Simulation summary

Q: What does DFT-PBEsol give for SnSi2O6 (C2, #5) (lattice fixed to that of TiSi2O6)?
A: The calculated VBM–CBM gap is 3.29 eV.